Computed values

* Nb2WVS8 (Pmm2), neutral S vacancy (site 3 of 4), 24-atom cell: rVV10 mean outward shift of the defect site's first shell of neighbours 0.115 Å, largest shift of a host atom 0.457 Å
* Ca1 Co4 P2 (P4₂/mnm), Vac_Co (q = 0) center, calculated in a cell of 28 atoms: DFT (r2SCAN) (remark: doubtful) mean outward shift of the defect site's first shell of neighbours -0.002 Å, largest shift of a host atom 0.123 Å